DFT results

We ran DFT (PBEsol) on the (111) surface plane of cubic Sc6Al2O (space group Fm-3m, cubic) (15.2 Å film) and found that its computed band gap Eg is 0.00 eV. When monoclinic Ca2ScBiO6 (space group P21/c, monoclinic) is calculated with r2SCAN meta-GGA, the average electron effective mass is 0.73 m_e. We ran r2SCAN meta-GGA on monoclinic Na5GaGe2 (space group P21/m, monoclinic) and found that its min. internuclear distance is 2.330 angstrom. We ran HSE06 hybrid DFT on trigonal Fe5Co (space group P-3m1, trigonal) and found that its density of states within about 0.2 eV of the Fermi energy is 0.456 states/eV per atom, its spin polarization around the Fermi energy is -58.93 % and its max. atomic spin moment ms is 3.006 μB.